Calculated properties

compound  space group  system  method  remark  result  measured
amorphous form of InGaZnO₄  -  Zn atom (bonded to 5 O; 2.68 Å from the defect) at interstitial H (charge -1; as a hydroxyl; nearest metals Zn at 2.5 Å, Ga at 2.6 Å, Ga at 2.6 Å, Zn at 2.7 Å and In at 3.0 Å)  HSE06 on r²SCAN geometries  such values missed their lab check; a learned potential made the glass; it may ionize in a larger cell; metals trap two of the electrons, and in HSE06 such forms are almost never as stable as charge +1; includes a lasting rearrangement of the glass  quadrupole coupling C_Q of ⁶⁷Zn 16.6 MHz  -
dissociation of gaseous HC₃N⁺ into CHCC and N⁺  -  parent molecule: cyanoacetylene  ωB97M-V//ωB97X-D3(BJ)  not checked against measurements  dissociation energy at 0 K 11.52 eV  -
gaseous NiCl2(PMe3)2  -  -  PBE0-D3(BJ)  a ground state's spin is unsure  Ni-Cl distance (centre to ligand) 2.158 Å; Ni-P distance (centre to ligand) 2.210 Å; intrinsic atomic orbital charge on the central Ni 0.58 e; Bader charge on the central Ni 0.57 e  -
bare TiN(100) surface relative to an amorphous Si₃N₄ surface with NH₂ and NH densities of 4.3 and 4.3 nm⁻²  -  initial uptake of (2,4-dimethylpentadienyl)(ethylcyclopentadienyl)ruthenium after the inhibitor butanethiol (100 Pa; a full layer wherever it stays), gas-phase precursor at a pressure of 10 Pa  transition-state theory on rev-vdW-DF2//r²SCAN+rVV10 (no better than guessing on published processes)  this method missed its lab check on sticking probabilities; first steps on ideal surfaces, not a film's selectivity; one patch of a glass that a learned potential made; the slab has a lower form; this approach missed its lab check on selectivity; uptake on Si3N4 may be too low; uptake on TiN(100) is rough  log10 of the uptake rate on TiN(100) over that on Si3N4 (250 °C) -64.4; log10 of the uptake rate on TiN(100) over that on Si3N4 (350 °C) -55.1  -
Cu2O(100) with 5.6 bridging OH per nm² (a model of copper's native oxide)  -  H2 adsorbed on a full inhibitor layer of ethanol (bound by EtOH + OH* → C2H5O* + H2O; 5.6 per nm²), 1.43 nm² cell  r²SCAN+rVV10  -  shortest distance from the molecule's H to the surface's H 2.73 Å; net Bader charge of the adsorbed molecule 0.00 e  -
the aqueous equilibrium [TiO(H2O)5]²⁺ + C2H2O4 ⇌ [TiO(C2H2O4)(H2O)4]²⁺ + H2O  -  ligand, in any protonation state: oxalate  ωB97M-V/SMD//B3LYP-D4 with no outer waters  not checked against measurements, and ωB97M-V/SMD's mean absolute error on binding constants is 8.1 log units  log10 of the equilibrium constant at 25 °C -4.3; standard Gibbs energy of reaction at 25 °C 24.5 kJ/mol  -
amorphous In-Ga-Zn-O (In:Ga:Zn = 2:2:1)  -  In atom (neighbours O at 2.02, 2.06, 2.15, 2.22 and 2.53 Å; nearest metal Ga at 2.98 Å; 3.55 Å from the defect) at interstitial H (charge +1; as a hydroxyl; nearest metals Ga at 2.3 Å, Ga at 2.5 Å, Zn at 2.6 Å, In at 2.7 Å and Zn at 3.2 Å)  HSE06 ΔSCF on r²SCAN geometries  not checked against measurements; a learned potential made the glass; without the cell's charged background, about 0.2 eV higher per unit of positive charge  core-level In 3d binding-energy shift (relative to its element's mean in the defect-free film) 0.73 eV  -
SiH₃SiH₂* on mixed Ru/Si-terminated RuSi(110) (CsCl structure)  -  -  RPBE//rev-vdW-DF2  the same calculation in rev-vdW-DF2 missed its lab check; a bond is so stretched that an adsorbate may be little more than its pieces; some starts fell apart, so it may be short-lived  formation energy (against SiH4(g) and H2(g)) -1.42 eV  -
the aqueous oxidation of the Ge-Ge bond of Ge(GeH3)2(OH)-GeH3 (a cluster model of germanium) by H2O2  -  3 further explicit waters, etchant at 1 mol/L, one-step oxidation  ωB97M-V/SMD//B3LYP-D4  this method missed its lab check; probably too high, as this functional overestimates saddles with a long O-O bond  electronic energy of the transition state relative to the separated reactants (2 Ge-O bonds form, Ge-Ge breaks, O-O breaks and 2 H transfers) 104.6 kJ/mol  -
gas-phase electron-impact dissociative ionization MoH₂Cl + e⁻ → H⁺ + MoHCl + 2e⁻  -  -  B2GP-PLYP-D3(BJ)//ωB97X-D3(BJ)  not checked against measurements  thermochemical threshold energy at 0 K 15.98 eV  -
gas-phase dissociation ZnMe(nPr) → ZnMe + nPr  -  -  B2GP-PLYP-D3(BJ)//ωB97X-D3(BJ)  not checked against measurements  bond dissociation energy at 0 K 2.85 eV  -
gaseous TiCp(OMe)  -  name: (cyclopentadienyl)(methoxo)titanium  ωB97X-D3(BJ)  -  Hirshfeld charge on the Ti atom 0.35 e; Hirshfeld charge on the cyclopentadienyl ligand -0.10 e; Hirshfeld charge on the methoxo ligand -0.25 e; Hirshfeld spin population on the Ti atom 1.82; Hirshfeld spin population on the cyclopentadienyl ligand 0.16; Hirshfeld spin population on the methoxo ligand 0.02  -
hydroxylated α-Al₂O₃(0001) with 15.3 bridging OH/nm²  -  reaction O-AlEt2* + H2O → O-AlEt(OH)* + C2H6 (co-reactant's ligand exchange; following O-H* + AlEt3 → O-AlEt2* + C2H6; the grafted Al is bonded to one O and one OH of the surface), 1.37 nm² simulation cell  transition-state theory on ωB97M-V//r²SCAN+rVV10  r2SCAN+rVV10 missed its lab check on barriers  log10 of the rate constant of crossing the barrier in s⁻¹ (from the adsorbed state, 300 °C) 6.4; log10 of the rate constant of crossing the barrier in s⁻¹ (from the adsorbed state, 400 °C) 7.3  -
GaSb  F-43m  Mn on Ga's site at the antiphase boundary on (110), charge -1  r²SCAN  not checked against measurements  segregation energy (on the site nearest the fault plane, negative if bound) 0.382 eV; segregation energy (on the lowest site near the fault, negative if bound) -0.027 eV  -
reaction Ti(CH3CH(CH3)O)4* → Ti(CH3CH(CH3)O)3(CH3C(CH3)O)* + H* on Al-terminated Al3Ti(110) precovered with 5.9 CH3 per nm²  -  periodic surface cell of 1.87 square nanometres  harmonic transition-state theory on RPBE//rev-vdW-DF2  the barrier may be too low, as DFT didn't follow the whole path; may be too fast, as any rise to the separated fragments isn't counted  log10 of the reaction probability per collision from the gas (300 °C, if the layer doesn't block it) -67.5  -
bare monoclinic ZrO2(-111)  -  surface Zr atom (bonded to 6 O, and to S of the adsorbate; 1.1 Å below the adsorbate-free surface's top heavy atom) beside intact adsorbed EtSH, coverage 0.75 per nm²  HSE06 ΔSCF on r²SCAN+rVV10 geometries  its lab check passed, but had no case like this; less sure for a transition metal in a compound  core-level Zr 3d5/2 binding-energy shift (relative to the substrate's own line) 0.10 eV  -
amorphous In-Ga-Zn-O (In:Ga:Zn = 3:2:1)  -  O atom (bonded to 1 In and 2 Ga; 2.70 Å from the defect) at an O vacancy (charge +2; the missing O was bonded to 2 In and 1 Ga; nearest metals In at 2.2 Å, Ga at 2.3 Å, In at 2.6 Å, In at 3.0 Å and Ga at 3.4 Å)  r²SCAN  not checked against measurements; a learned potential made the glass; without the cell's charged background, about 0.2 eV higher per unit of positive charge; with the core hole its sign may differ  initial-state O 1s binding-energy shift (relative to its element's mean in the defect-free film) 0.39 eV; initial-state O 1s binding-energy shift (relative to the same atom without the defect) 0.25 eV  -
(001)-oriented SrIrO₃/P4mm-KNbO₃/SrIrO₃ heterostructure with SrO-terminated electrodes under short-circuit boundary conditions  -  17 cation planes thick, ending in NbO2, cubic perovskite SrIrO3 strained to fit the film, abrupt single-domain model, planes counted from the interface that the polarization points away from  r²SCAN+rVV10  not checked against measurements  out-of-plane polar cation-anion offset in cation plane 1 0.12 Å; out-of-plane polar cation-anion offset in cation plane 2 0.09 Å; out-of-plane polar cation-anion offset in cation plane 3 0.12 Å; out-of-plane polar cation-anion offset in cation plane 4 0.08 Å; out-of-plane polar cation-anion offset in cation plane 5 0.12 Å; out-of-plane polar cation-anion offset in cation plane 6 0.07 Å  -
zinc blende Ga0.75Sc0.25N with Al on 25% of the cation sites  -  stress-free, one quasi-random Ga24Sc12Al12N48 cell  HSE06 on r²SCAN+rVV10 geometries  not checked against measurements  highest filled level relative to the wurtzite phase's (aligned at the anions) -0.11 eV; lowest empty level relative to the wurtzite phase's (aligned at the anions) -0.23 eV  -
TiN  Fm3̄m  (375)-oriented surface, unreconstructed, vicinal to N-ended (111), second lowest-energy edge termination in PBEsol at midway chemical potentials, whose least coordinated atom is N with 2 neighbours, stoichiometric  LDA on rescaled PBEsol geometries  not checked against measurements  work function 6.61 eV  TiN (Fm-3m): work function 4.5 eV (approximate value)
single Ru atom on freestanding 1H-NbS₂ monolayer with one S vacancy in the top S layer  -  -  r²SCAN+rVV10 on rev-vdW-DF2 geometries  not checked against measurements; a trap on the path costs more to leave; from below, a trap on the path costs more to leave; noisy, as this method makes the sheet falsely magnetic  barrier to pass through the sheet from where it lands (from above) 1.78 eV; barrier to pass through the sheet from where it lands (from below) 1.71 eV  -
diamond cubic Si  Fd-3m  B on Si's site next to In on Si's site, in its lowest form at each charge  HSE  -  lowest principal value of the elastic dipole (positive if it expands the crystal) (charge -1, Fermi level at the valence band top) -5.9 eV; middle principal value of the elastic dipole (positive if it expands the crystal) (charge -1, Fermi level at the valence band top) -1.4 eV; highest principal value of the elastic dipole (positive if it expands the crystal) (charge -1, Fermi level at the valence band top) -1.4 eV  -
single Cl-for-O substitution in an amorphous oxide with cation composition In:Ga:Zn = 3:1:1  -  oxygen position formerly bound to three zinc atoms at 1.96, 2.06 and 2.14 Å and one indium atom at 2.08 Å  DD-PBE0  a learned potential made the glass; not checked against measurements; one site in one model  reaction energy of filling the O vacancy (negative if favourable) (from ½Cl2, charge 0 when empty and +1 when filled, Fermi level at the conduction band minimum) -1.66 eV; reaction energy of filling the O vacancy (negative if favourable) (from ½Cl2, charge +2 when empty and +1 when filled, Fermi level at the conduction band minimum) -2.23 eV  -
the gas-phase dissociative electron attachment e⁻ + InHEt → InH⁻ + C2H5  -  -  ωB97M-V//ωB97X-D3(BJ)  not checked against measurements  thermochemical threshold energy at 0 K 0.66 eV  -